Within r2SCAN on HSE06 geometries, the Al_Si–Al_Si complex in zircon-type hafnium orthosilicate (charge -1, spin 1/2, about Cs symmetry, nucleus: O with 1 Al at 1.81 Å and 2 Hf at 2.19 to 2.33 Å, with the most spin) (remark: this charge is never the stable one) is found to have a ¹⁷O quadrupole coupling constant of -10.2 MHz and an atomic spin population (Voronoi partitioning) of 0.624 electrons.
Cr_Sn in cassiterite (stannic oxide) (charge +2, spin 1, about C2v symmetry, nucleus: O with 2 Sn at 2.21 Å and 1 Cr at 2.26 Å, 2.26 Å from the atom with the most spin) was studied in r2SCAN on HSE06 geometries, where its ¹⁷O quadrupole coupling constant equals -11.0 MHz and its atomic spin population (Voronoi partitioning) equals 0.811 electrons.
Os on Al's site in α-Al2O3 (R-3c) (charge +3, spin 1, about C1 symmetry, nucleus: O with 1 Os at 1.84 Å and 3 Al at 1.94 to 2.19 Å, 1.84 Å from the atom with the most spin) was studied in r2SCAN on HSE06 geometries, where its ¹⁷O quadrupole coupling constant equals 3.33 MHz and its atomic spin population (Voronoi partitioning) equals 0.127 electrons.
Within r2SCAN on HSE06 geometries, In on Zr's site in monoclinic ZrO2 (P21/c) (charge +1, spin 1, about C1 symmetry, nucleus: O with 1 In at 2.08 Å and 2 Zr at 2.08 to 2.12 Å, 2.78 Å from the atom with the most spin) (remark: a lower, rearranged state exists) is found to have a ¹⁷O quadrupole coupling constant of -2.33 MHz and an atomic spin population (Voronoi partitioning) of 0.091 electrons.
Within r2SCAN on HSE06 geometries, Y_Ti in rutile titania (No. 136) (charge 0, spin 1/2, about C1 symmetry, nucleus: O with 3 Ti at 1.94 to 2.00 Å, 2.76 Å from the atom with the most spin) (remark: the sign means little, as η is near 1) is found to have a ¹⁷O quadrupole coupling constant of 1.36 MHz.
Mg on Hf's site next to W on Hf's site in monoclinic HfO2 (P21/c) (charge -1, spin 1/2, about C1 symmetry, nucleus: O with 3 Hf at 2.15 to 2.26 Å and 1 W at 2.17 Å, 2.17 Å from the atom with the most spin) was studied in r2SCAN on HSE06 geometries, where its ¹⁷O quadrupole coupling constant equals -1.97 MHz and its atomic spin population (Voronoi partitioning) equals 0.039 electrons.
Within r2SCAN on HSE06 geometries, the Fe_Ga–In_Ga complex in monoclinic gallia (charge 0, spin 5/2, on the Ga site with 6 O at a mean 2.00 Å and the Ga site with 6 O at a mean 2.00 Å, about C1 symmetry, nucleus: O with 2 Ga at 1.84 Å and 1 Fe at 1.97 Å, 1.97 Å from the atom with the most spin) is found to have a ¹⁷O quadrupole coupling constant of 5.75 MHz and an atomic spin population (Voronoi partitioning) of 0.120 electrons.
Within DD-PBE0 on HSE06 geometries, Zn on Hf's site in HfZrO4 (Pc) (polar orthorhombic phase, Hf and Zr in alternate (001) planes, charge -1, spin 1/2, about C1 symmetry, nucleus: O with 1 Hf at 2.00 Å, 1 Zr at 2.09 Å and 1 Zn at 2.16 Å, 2.68 Å from the atom with the most spin) (remark: this charge is never the stable one; the sign means little, as η is near 1) is found to have a ¹⁷O quadrupole coupling constant of -1.25 MHz.